DFT results

near-interfacial C-site Si in the SiO2/4H-SiC(11-20) system, 2.0 Å into the 4H-SiC from interface 1, at a site bonded to 4 Si, Fermi level at the VBM of 4H-SiC, against Si and graphite
functional: HISS
remark: one site in one model; includes a wider rearrangement of the stack; not checked against measurements
defect formation energy in charge state +2: 0.73 eV
defect formation energy in charge state +1: 1.68 eV
defect formation energy in charge state 0: 2.70 eV
defect formation energy in charge state -1: 6.35 eV
defect formation energy in charge state -2: 10.25 eV

SiH3 adsorbed on the Si-terminated Mo3Si(110) surface pre-covered by 6.7 I nm⁻², in-plane cell area 1.35 nm²
functional: rev-vdW-DF2
remark: this method missed its lab check on clean surfaces
energy of formation from SiH4(g) and H2(g): 0.18 eV
change in adsorbate binding energy from the clean surface (positive = weakened, negative = strengthened): 1.35 eV

O_i point defect near the interface of a-Al2O3 on a-SiO2, d = 0.9 Å from interface 2 into the a-Al2O3, q = +2: bonded to 4 Al, q = -2: bonded to 4 Al, Fermi level at the valence-band maximum of amorphous Al2O3, relative to O2 molecules
functional: HSE06
remark: one site in one model; the defect moves or rebonds away from this site; an unsure charge correction; not checked against measurements
defect formation energy in charge state +2: 0.28 eV

CCHCHC on Ir(100)
functional: RPBE//rev-vdW-DF2
remark: the same calculation in rev-vdW-DF2 missed its lab check
energy of formation from CH4(g) and H2(g): 4.96 eV

Ge-on-Si substitutional defect near the amorphous SiO2/amorphous InGaZnO4 heterointerface, 0.9 Å into the amorphous SiO2 from interface 2, at a site bonded to 4 O, Fermi level at the VBM of amorphous InGaZnO4, against Ge and Si
functional: HSE06
remark: one site in one model; not checked against measurements
defect formation energy in charge state 0: 3.44 eV

COOH adsorbed on Ru(10-15) precovered with p-cymene at 0.6 molecules per nm², 1.69 nm² cell, cymene: p-cymene
functional: optB88-vdW//rev-vdW-DF2
remark: the same calculation in rev-vdW-DF2 missed its lab check on clean surfaces; the search may have missed a lower arrangement of the layer
E_form (ref. H2O(g), CH4(g), H2(g)): 0.65 eV

SiHCl2 adsorbed on the Si-terminated CoSi2(111) surface pre-covered by 5.4 Co nm⁻², in-plane cell area 1.12 nm²
functional: RPBE//rev-vdW-DF2
remark: the same calculation in rev-vdW-DF2 missed its lab check on clean surfaces
E_form (ref. HCl(g), SiH4(g), H2(g)): -2.73 eV
change in adsorbate binding energy from the clean surface (positive = weakened, negative = strengthened): -1.00 eV

Rh(CO)4(ads) on CO-precovered Rh(111) with a CO areal density of 6.0 × 10^14 cm⁻², in-plane cell area 1.01 nm²
functional: rev-vdW-DF2
remark: this method missed its lab check on clean surfaces; a ligand is bound by another atom than usual; the layer rearranges into a higher form than its reference, and a lower one may exist
formation energy ΔE_f with respect to solid rhodium and gaseous CH4, H2O and H2: 5.24 eV
change in adsorbate binding energy from the clean surface (positive = weakened, negative = strengthened): 0.61 eV

O_i point defect near the interface of a-HfO2 on a-InGaZn4O7, 0.5 Å into the amorphous InGaZn4O7 from interface 1, bonded to 1 Ga + 1 In + 2 Zn at charge 0, bonded to 1 Ga + 1 In + 2 Zn at charge -2, Fermi level at the VBM of amorphous InGaZn4O7, against O2 molecules
functional: HSE06
remark: one site in one model; includes a wider rearrangement of the stack; the defect moves or rebonds away from this site; not checked against measurements
defect formation energy in charge state 0: 0.48 eV
defect formation energy in charge state -1: 2.68 eV
defect formation energy in charge state -2: 4.32 eV

AlH(CH3) adsorbed on Al-terminated θ-CuAl2(001) precovered with 3.8 (Cp) per nm², in-plane cell area 1.83 nm²
functional: RPBE//rev-vdW-DF2
remark: the same calculation in rev-vdW-DF2 missed its lab check on clean surfaces; the surface itself rearranges; an adsorbed state may be short-lived; the search may have missed a lower arrangement of the layer
energy of formation from Al(s) and CH4(g): 2.03 eV

Ru(PF3)2 adsorbate on RuSi(110) in the CsCl structure, terminated by both Ru and Si, carrying 14.4 preadsorbed Si per nm², in-plane cell area 0.97 nm²
functional: optB88-vdW//rev-vdW-DF2
remark: the same calculation in rev-vdW-DF2 missed its lab check on clean surfaces; the surface itself rearranges; the layer rearranges into a higher form than its reference, and a lower one may exist
formation energy ΔE_f with respect to solid ruthenium and gaseous HF, PH3 and H2: -6.10 eV
change in adsorbate binding energy from the clean surface (positive = weakened, negative = strengthened): -1.26 eV

Al(CH2CHCH2)I on Al-terminated Ni2Al3(10-11)
functional: RPBE//rev-vdW-DF2
remark: the same calculation in rev-vdW-DF2 missed its lab check; some starts fell apart, so it may be short-lived
formation energy ΔE_f with respect to solid aluminum and gaseous CH4, HI and H2: 1.26 eV

CH3C(CH2)CH2 adsorbed on the Hf/N termination of HfN(100)
functional: rev-vdW-DF2
remark: this method missed its lab check
energy of formation from CH4(g) and H2(g): 2.07 eV

near-interfacial nitrogen vacancy in the SiO2/GaN(1-100) system, 1.7 Å into the GaN from interface 1, at a site bonded to 4 Ga, Fermi level at the VBM of GaN, against N2 molecules
functional: HISS
remark: one site in one model; the defect moves or rebonds away from this site; its rebonding leaves an atom further out short of a bond; not checked against measurements
defect formation energy in charge state +2: -0.99 eV

interstitial H near the SiO2/Si(001) interface with 1.5% in-plane biaxial tension, 1.2 Å into the amorphous SiO2 from interface 1, bonded to 1 Si at charge +1, bonded to 1 H at charge -1, Fermi level at the VBM of Si, against H2 molecules
functional: HISS
remark: one site in one model; includes a wider rearrangement of the stack; not checked against measurements
defect formation energy in charge state +1: -0.28 eV

SiH2CH3 adsorbate on a tetragonal MoSi2(112) slab with Si termination and a pre-existing O adlayer of 12.1 atoms nm⁻², in-plane cell area 1.24 nm²
functional: r²SCAN+rVV10//rev-vdW-DF2
remark: the same calculation in rev-vdW-DF2 missed its lab check on clean surfaces; the surface itself rearranges; the layer has a lower arrangement that the search missed; may include a further rebuilding of the surface
E_form (ref. CH4(g), SiH4(g), H2(g)): 0.08 eV
change in adsorbate binding energy from the clean surface (positive = weakened, negative = strengthened): 0.75 eV